[DFT-PBEsol] Ni4AuS8 (#216), neutral Au antisite on the Ni site (Au_Ni), pure-element reservoirs, 26-atom supercell: E_form = 1.78 eV
[optPBE-vdW] Ta6WC7 (#2), neutral H interstitial (H_i), pure-element reservoirs, 42-atom supercell (remark: doubtful: it includes the strain energy of another functional's geometry): E_form = 2.22 eV
[optB86b-vdW] Co3Ni5Ge8 (#6), Sb dopant on a Ge site (Sb_Ge) (site 2 of 8), 1 in every 16 substituted: N(E) within ~0.4 eV of EF = 0.398 states/eV per atom
[DFT-HSE06] Ni5Sb2 (#2): N(E) within ~0.4 eV of EF = 0.442 states/eV per atom
[DD-r2SCANH] VH4O2I2 (#12): theoretical band gap = 5.06 eV
[DFT-HSE06] Ba2P7Br (#11), Ge dopant on a P site (Ge_P) (site 5 of 5), 1 in every 28 substituted: unit-cell parameter a = 6.415 angstrom, b = 6.856 angstrom, lattice constant c = 12.03 angstrom, doped-site bond distance d_avg, averaged over the 2 nearest neighbours = 2.345 angstrom, atomic volume change ΔΩ/Ω0 = 0.398 %
[DFT-PBEsol] In4Al3Sb7 (#8), neutral O interstitial (O_i), pure-element reservoirs, 42-atom supercell: E_form = -2.36 eV
[DFT-r2SCAN] Nb3V8Al (#156), W dopant on a vanadium site (W_V) (site 2 of 4), 1 in every 24 substituted: N(E) within ~0.4 eV of EF = 1.067 states/eV per atom